Computed values

Q: What does scalar-relativistic CCSD(T) give for an isolated neutral I–Lu atom pair (head-on approach along the lowest potential curve found, at the stated c.m. energy) (remark: not checked against measurements)?
A: The distance of closest approach (at 1 eV) is 2.072 Å, the distance of closest approach (at 3 eV) is 1.996 Å, the distance of closest approach (at 10 eV) is 1.826 Å, the distance of closest approach (at 30 eV) is 1.587 Å, the distance of closest approach (at 100 eV) is 1.269 Å and the distance of closest approach (at 300 eV) is 0.996 Å.

Task: estimate the r²SCAN-D4//ωB97X-D3(BJ) result for the gas-phase ion-pair formation e⁻ + GaMe2(NEtMe) → GaMe2⁻ + NEtMe⁺ (rearranged) + e⁻ (remark: not checked against measurements).
Answer: thermochemical threshold energy at 0 K 7.63 eV

Q: What does harmonic transition-state theory on RPBE//rev-vdW-DF2 give for the reaction (MeCp)* + O* → cyclo[C(CH2)CHCHCHCH]* + OH* on Rh(111) (remark: the barrier may be too low, as DFT didn't follow the whole path)?
A: The log10 of the forward rate constant in s⁻¹ (200 °C, per site at unit coverages) is 1.6, the log10 of the forward rate constant in s⁻¹ (300 °C, per site at unit coverages) is 3.6, the log10 of the forward rate constant in s⁻¹ (400 °C, per site at unit coverages) is 4.9 and the log10 of the backward rate constant in s⁻¹ (300 °C, per site at unit coverages) is 4.2.

Q: What does r²SCAN+rVV10 give for the reaction WF5* + H2 → WHF4* + HF on amorphous SiO2 with 4.1 OH per nm², carrying the product of O-H* + WF6 → O-WF5* + HF (1.45 nm² cell) (remark: one patch of a glass that a learned potential made; the reference surface relaxed to a lower form; the slab has a lower form)?
A: The length of the new W-H bond in the product is 1.69 Å.

Q: What does PBEsol on HSE06 geometries give for P on Al's site in alpha-Al2O3 (space group R-3c) (charge -3, spin 1/2, about C1 symmetry, nucleus: Al with 3 O at 1.79 Å, 2.31 Å from the atom with the most spin) (remark: this charge is never the stable one; the isotropic part lacks core polarization)?
A: The isotropic ²⁷Al hyperfine coupling a is -23.0 MHz and the axial ²⁷Al hyperfine coupling b (A∥ = a + 2b) is -0.09 MHz.

Task: estimate the r²SCAN+rVV10 result for the reaction N-H* + SiH4 → N-SiH3* + H2 on amorphous Si3N4 film surface with NH2 and NH site densities of 4.3 and 4.3 nm⁻², respectively (cell footprint 1.16 nm²) (remark: not checked against measurements; its edge-sharing tetrahedra may be unusually reactive; one patch of a glass that a learned potential made; the slab has a lower form).
Answer: reaction energy (from the separated reactants to the adsorbed products) -0.67 eV, reaction energy (from the separated reactants to the separated products) -0.58 eV and desorption energy of the gaseous product 0.08 eV

Q: What does DFT-PBEsol give for the polar Pca2₁ phase of ZrO2 with 18.8 cat.% Ce (unstressed, disorder represented by a single Zr26Ce6O64 quasirandom cell) (remark: not checked against measurements)?
A: The mean optical permittivity is 5.97.

Task: estimate the HSE06 ΔSCF on r²SCAN geometries result for a Zn atom (with a share of the trapped electrons; neighbours O at 1.89, 2.02 and 2.06 Å; nearest metal Ga at 2.35 Å; 2.35 Å from the defect) at interstitial H (charge -1; as a hydroxyl; nearest metals Zn at 2.3 Å, In at 2.6 Å, Ga at 2.7 Å, In at 2.8 Å and Ga at 2.8 Å) in amorphous In-Ga-Zn oxide (In:Ga:Zn = 1:1:4) (remark: not checked against measurements; a learned potential made the glass; it may ionize in a larger cell; metals trap two of the electrons, and in HSE06 such forms are almost never as stable as charge +1; without the cell's charged background, about 0.2 eV higher per unit of positive charge).
Answer: core-level Zn 2p binding-energy shift (relative to its element's mean in the defect-free film) -0.18 eV

Q: What does HSE06 + a hydrogenic model with r²SCAN's band mass give for the Si_In defect in rhombohedral indium gallium zinc oxide (ZnInGaO4) (space group R3m) (remark: the host's gap may be too narrow; this method missed its lab check)?
A: The transition level above valence band (+1/0) is 3.01 eV and the transition level below conduction band (+1/0) is 0.03 eV.

Task: estimate the harmonic transition-state theory on RPBE//rev-vdW-DF2 result for *CH2CHCH → *CHCHCH + *H on the Al/Ni-terminated NiAl(110) facet.
Answer: log10 of the forward rate constant in s⁻¹ (200 °C) 6.7, log10 of the forward rate constant in s⁻¹ (300 °C) 7.9, log10 of the forward rate constant in s⁻¹ (400 °C) 8.7 and log10 of the backward rate constant in s⁻¹ (300 °C, per site at unit coverages) 8.3

Q: What does RPBE on r²SCAN geometries give for substitutional Pb on the Nb site at the maximum of the generalized stacking fault energy (GSFE) curve for 1/2[1-11] slip on the (110) plane in cubic niobium (Nb) (space group Im-3m) (remark: not checked against measurements)?
A: The segregation energy (on the site nearest the fault plane, negative if bound) is 0.022 eV.

Q: What does r²SCAN-D4//ωB97X-D3(BJ) give for the gas-phase dissociation SnMe3(GeH3) → SnMe3 + GeH3 (remark: not checked against measurements)?
A: The bond dissociation energy at 0 K is 2.64 eV.

Q: What does DFT (r2SCAN) give for the Er_Ga defect in wurtzite gallium nitride (charge-neutral)?
A: The displacement of Er from the lattice site is 0.05 Å.

Q: What does r²SCAN-D4//ωB97X-D3(BJ) give for the gas-phase dissociative electron attachment e⁻ + GeMe3(OSiMe3) → GeMe3⁻ + OSiMe3 (remark: not checked against measurements)?
A: The thermochemical threshold energy at 0 K is 3.41 eV.

Task: estimate the transition-state theory with Eckart tunneling on PBE0-D3(BJ)//ωB97X-D3(BJ) (ωB97X-V for some structures) result for the gas-phase reaction MoOCl4 + SiH3OH → Mo(OSiH3)(OH)Cl4 (second reactant: a molecular model of a lone silanol, in its smallest model; surface modeled: silica) (remark: not checked against measurements).
Answer: log10 of the rate constant in cm³ molecule⁻¹ s⁻¹ (100 °C, high-pressure limit) -26.9, log10 of the rate constant in cm³ molecule⁻¹ s⁻¹ (200 °C, high-pressure limit) -24.4, log10 of the rate constant in cm³ molecule⁻¹ s⁻¹ (300 °C, high-pressure limit) -22.6 and log10 of the rate constant in cm³ molecule⁻¹ s⁻¹ (400 °C, high-pressure limit) -21.4

Q: What does RPBE//rev-vdW-DF2 give for NH3 coadsorbed with acac on Ru(0001) (acac preadsorbed at 2.5 nm⁻²) (1.59 nm² cell, acac: acetylacetonate) (remark: the same calculation in rev-vdW-DF2 missed its lab check on clean surfaces)?
A: The adsorption energy (negative if bound) is -0.82 eV.